When diffusion of the Rh vacancy along the Σ3 (112)[1-10] symmetric tilt grain boundary in CsCl-type RhAl is calculated with PBEsol (remark: not checked against measurements), the E_seg relative to the same defect in bulk RhAl (negative = bound) is -0.03 eV.